Calculated properties

crystal  symmetry  method  E_f [eV per atom]
AuInLi6  R-3m  r²SCAN+rVV10  -0.30